Simulation summary

Calculations on H in an interstitial position (H_i) in θ-Al2O3 [C2/m, no. 12] (spin magnetic moments of 0 and 1 μB in charge states +1 and 0, respectively) with r²SCAN (remark: one charge is never the lowest (negative U); from an extrapolated curve; such values missed their lab check) yield a lattice relaxation energy in charge state 0, starting from the relaxed structure of charge state +1 of 2.84 eV and a S (q = 0, from the q = +1 geometry) of 37.
With ωB97M-V/SMD//B3LYP-D4, we obtain for Si-N bond breaking by aqueous NH4⁺/HF2⁻ etchant in the Si nitride model cluster Si(NHSiH3)(NH2)2-NH2 (3 additional explicit water molecules, 1 M preassociated etchant, alternative associative pathway, not the lowest path found) (remark: this method missed its lab check; ωB97M-V's Si-N barriers are far below those from measured etch rates) a Δ‡G at 25 °C (greatest increase from the reactants or any preceding local minimum) of 25.2 kJ mol⁻¹.
With PBE0-D3(BJ)/SMD//B3LYP-D4, we obtain for the aqueous cleavage of the Si-O bond of SiF3-OAl(OH)3⁻ (a cluster model of a silicate of Al) by F⁻ (3 further explicit waters, etchant at 1 mol/L, associative path) (remark: this method missed its lab check; continuum solvation is poor at so high a charge; includes the metal's uptake of water; the metal may hold too few waters; forms with a further bridge, which can be much lower, were left out) a Gibbs free energy of the reactant complex relative to the separated reactants at 25 °C of 36.0 kJ mol⁻¹, a ΔG for forming the first intermediate, an adduct, from the separate reactants at 25 °C of 5.8 kJ mol⁻¹, a relative free energy of TS2 at 25 °C (Si-O bond formation, separated reactants taken as zero) of 42.7 kJ mol⁻¹, a Gibbs free energy change from the separated reactants to the second intermediate, an adduct, at 25 °C of 34.5 kJ mol⁻¹, a ΔG(separated reactants → TS3) at 25 °C with 2 H transfers in TS3 of 51.1 kJ mol⁻¹ and a G_rel of the 3rd intermediate (adduct, T = 25 °C, zero at isolated reactants) of 20.6 kJ mol⁻¹.
With ωB97M-V/SMD//B3LYP-D4 with no outer waters, we obtain for the aqueous conversion of [WF2(OH)2(H2O)2] (distorted octahedral, triplet) to [WF2(OH)2(H2O)] (trigonal bipyramidal, triplet) (mass-balanced with liquid-phase water) (remark: not checked against measurements) a standard free energy change ΔG° at 25 °C of 18.4 kJ mol⁻¹.
With ωB97X-D3(BJ), we obtain for the gas-phase oxidative addition Rh(acac) + HF → RhH(acac)F (acac: acetylacetonate) (remark: a ground state's spin is unsure) a ΔS‡(298 K, 1 bar) relative to separated reactants on the singlet surface of -151.3 J/(mol K) and a ΔZPE‡ (singlet, relative to separated reactants) of 0.0 kJ mol⁻¹.
Calculations on a complex of Fe substituting for Ga and a vacancy on the N sublattice (Fe_Ga–V_N) in GaN (spin magnetic moments of 4 and 3 μB in charge states 0 and -1, respectively) with HISS (remark: this method missed its lab check) yield a (0/-1) acceptor level above the valence band of 3.33 eV and a (0/-1) acceptor level below the conduction band of 0.73 eV.
Calculations on Ta substituting for Ga (Ta_Ga) in GaAs (charge +1, spin 1/2, about D2d symmetry, nucleus: As with 4 Ga at 2.45 to 2.46 Å, 4.73 Å from the atom with the most spin, mean of 4 alike) with DD-PBE0 on HSE06 geometries yield a quadrupole coupling constant e²qQ/h of ⁷⁵As of -3.90 MHz and a local spin population from Voronoi analysis of 0.004 electrons.
With r²SCAN, we obtain for the 13 O atoms (those within 4 Å of the defect) at an O vacancy (charge +2; the missing O was bonded to 3 Ga; nearest metals Ga at 2.3 Å, Ga at 2.3 Å, Ga at 2.5 Å, Ga at 3.1 Å and Ga at 3.1 Å) in amorphous Ga2O3 (remark: not checked against measurements; a learned potential made the glass; without the cell's charged background, about 0.2 eV higher per unit of positive charge) a mean O 1s ΔBE (initial state, same atoms, defective minus defect-free) of 0.64 eV.
With r²SCAN, we obtain for B trapped at a vacancy of O in IrO2 [P42/mnm] (B next to 3 O, host Ir displaced off the lattice sites, including the vacancy's formation, B taken from B2H6 with release of H2, removed O referred to the pure element) (remark: not checked against measurements) a dissolution energy neglecting zero-point vibrations of 2.56 eV and a dissolution energy including zero-point vibrational energy of 2.25 eV.
Calculations on a complex of Mg substituting for Ga and a vacancy on the P sublattice (Mg_Ga–V_P) in GaP (charge -3, spin 1/2, about Cs symmetry, nucleus: P with 4 Ga at 2.35 to 2.51 Å, 2.51 Å from the atom with the most spin, mean of 2 alike) with HSE (remark: the isotropic part lacks core polarization) yield a ³¹P A-tensor principal component of least magnitude of 228 MHz, a ³¹P principal hyperfine coupling constant (intermediate in magnitude) of 232 MHz and a largest-magnitude principal value of the ³¹P hyperfine tensor of 297 MHz.
With RPBE ΔSCF on r2SCAN+rVV10 geometries, we obtain for a Si atom (in a molecule with no bond to the surface; bonded to N and 3 C) of intact adsorbed SiMe3(NEt2) on Ru(0001) slab with H adatoms in threefold fcc sites at full monolayer coverage (0.99 nm⁻² coverage) (remark: its lab check passed, but had no case like this; at best metastable, as a reacted form is lower; the hole is probably overscreened in this small cell) a Si 2p3/2 binding energy (referenced to the Fermi level, calibrated to one measured line) of 100.17 eV.
Calculations on the reaction B-O + H2 → B-H + H-O of one molecule with one B-O bond in BSG (Si30B8O72, B:Si = 4:15) (one representative bond, r = 1.37 Å, attacked atom B (neighbors O ×3), leaving atom O (neighbors B ×1, Si ×1, bond angle 118°)) with r2SCAN on r2SCAN+rVV10 geometries (remark: the same calculation in r2SCAN+rVV10 missed its lab check on reaction energies; the glass is a bond-switching model; the attacked bond doesn't fully break) yield a reaction energy ΔE referenced to the isolated molecule and the bare glass, negative if favorable of 1.09 eV.
Calculations on the reaction Si2Cl6* → 2 SiCl3* on Ni/Si-terminated NiSi(111) precovered with 0.6 iPr-dad per nm² (1.54 nm² cell, iPr-dad: 1,4-diisopropyl-1,4-diazabutadiene) with RPBE//rev-vdW-DF2 (remark: only an estimate, as no saddle converged) yield a transition-state level on the energy profile, with the gas-phase reactant as zero of 1.42 eV.
With r²SCAN, we obtain for a Ga atom (bonded to 5 O; 2.88 Å from the defect) at an O vacancy holding two H (charge +2; as one H on metal and a hydroxyl; the missing O was bonded to 1 In and 2 Ga; nearest metals Ga at 1.8 Å, In at 2.2 Å, Ga at 2.5 Å, Ga at 3.4 Å and Ga at 3.8 Å) in amorphous indium gallium zinc oxide with an atomic ratio of In:Ga:Zn = 2:3:1 (remark: not checked against measurements; a learned potential made the glass; without the cell's charged background, about 0.2 eV higher per unit of positive charge; with the core hole its sign may differ) a Ga 1s BE shift (initial state only) vs. mean Ga BE of the defect-free film of 0.09 eV and a Ga 1s binding energy shift in the initial-state approximation, relative to the same atom without the defect of 0.20 eV.
With r2SCAN+rVV10//rev-vdW-DF2, we obtain for surface decomposition of CH2CH(CH2)N* to CH2CHCH2* + N* on the Al termination of NiAl(100) (remark: not checked against measurements) a reaction energy for separately adsorbed reactants and products of -0.32 eV.
Calculations on polar o-phase ZrO2 (Pca21, No. 29) with Se at an anion-site fraction of 3.12% (no applied stress, Zr32O62Se2 supercell, polarity inversion in 32 f.u. via the lowest-energy unconstrained route found) with HSE06 on r2SCAN+rVV10 geometries (remark: not checked against measurements) yield a switching barrier Eb of 24.9 meV per formula unit.
With ωB97X-D3(BJ), we obtain for the gas-phase protonolysis TS for TaCl5 + HBr → TaBrCl4 + HCl (along the singlet reaction coordinate) an absolute value of the imaginary frequency of 545 cm⁻¹ and a Hirshfeld charge of the first reactant fragment of -0.03 e.
With r²SCAN, we obtain for C substituting for As at the Al core of a 90° Shockley partial in AlAs [F-43m, no. 216] (Burgers vector 1/6⟨112⟩, line along ⟨110⟩, glide plane (111), core structure: glide set, with the double-period reconstruction, one defect per 16.1 Å of line) (remark: this method missed its lab check in Si; includes the potential of a charged line, which depends on the cell) a defect–dislocation interaction energy, attraction counted as positive, Fermi energy 0.78 eV above the valence band edge of 0.85 eV and a defect–dislocation interaction energy, attraction counted as positive, Fermi energy 1.29 eV above the valence band edge of 0.06 eV.
Calculations on Te diffusion along the coincidence interface of Rh(111) with Al-terminated α-Al2O3(0001) (matched at 3:1 surface cells, rotated by 30°, Al2O3 strained by -2.2% and -2.2%) with RPBE (remark: the same calculation in r2SCAN missed its lab check; an idealized interface; the cell's two interfaces act on each other across the thin layer) yield a segregation energy from the energetically most favorable site in bulk rhodium (negative if exothermic) of -0.88 eV.
Calculations on Ir(cod)(a) → Ir(cyclo[CH2CH2CHCHCH2CHCHCH])(a) + H(a) on the Ir(100) facet (cod: 1,5-cyclooctadiene) with optB88-vdW//rev-vdW-DF2 (remark: this method puts whole depositions too far uphill) yield a reaction energy for separately adsorbed reactants and products of 0.00 eV.
With PBEsol on HSE06 geometries, we obtain for a complex of Sc substituting for Hf and a vacancy on the O sublattice (Sc_Hf–V_O) in HfO2 [Pca2_1, no. 29] (net charge +2, electron spin 1/2, host O site with 3 bonds to Hf averaging 2.10 Å, symmetry close to C1) (remark: the electron may be partly the host's own) a spin population summed over all Hf atoms of -0.03 electrons, a spin population summed over all O atoms of 1.04 electrons and a spin population summed over all Sc atoms of -0.01 electrons.
Calculations on Mn on Si's site in Si2CN4 [Aea2] with DD-RSH-CAM yield a nearest-neighbour distance dNN of Mn (neighbour: N), charge +3 of 1.98 Å, an off-center displacement of Mn (charge state +3) of 0.35 Å, a nearest-neighbour distance dNN of Mn (neighbour: N), charge +2 of 1.92 Å, an off-center displacement of Mn (charge state +2) of 0.20 Å, a nearest-neighbour distance dNN of Mn (neighbour: N), charge +1 of 1.85 Å and an off-center displacement of Mn (charge state +1) of 0.37 Å.
Calculations on a surface W atom (bonded to 10 W, and to Cl and Hf of the adsorbate; 1.1 Å below the adsorbate-free surface's top heavy atom) beside the adsorbed product of the step HfCl4 → HfCl3* + Cl* on W(110) slab with a p(2×1) array of O adatoms in threefold-coordinated hollows (½ monolayer) (0.88 nm⁻² coverage) with r2SCAN on r2SCAN+rVV10 geometries (remark: the product may have lower forms) yield a W Bader charge (ground state) of 0.17 e and a Bader charge of W with the core hole (hole charge included) of -0.39 e.
With r2SCAN+rVV10, we obtain for Ruddlesden-Popper Sr4Ti3O10 with 2 Ca for Sr in 2 formula units (lowest arrangement found, stress-free, space group Pc) (remark: not checked against measurements; the Ruddlesden-Popper cell can't hold tilts that may lower it) a CN_eff(Sr) of 10.3, a largest deviation of Sr from its ideal lattice site of 0.09 Å, a mean titanium–ligand distance of 1.951 Å, a shortest Ti bond length of 1.897 Å, a CN_eff(Ti) of 5.9 and a largest deviation of Ti from its ideal lattice site of 0.14 Å.